Within RPBE on rescaled rev-vdW-DF2 geometries, Ni-substituted Pd(100) (one host atom replaced in the top layer) (remark: the same calculation in rev-vdW-DF2 missed its lab check on pure metals; magnetic, but relaxed without spin) is found to have an energy change on replacing one Pd with Ni (solid Pd and ferromagnetic solid Ni reservoirs) of 0.35 eV.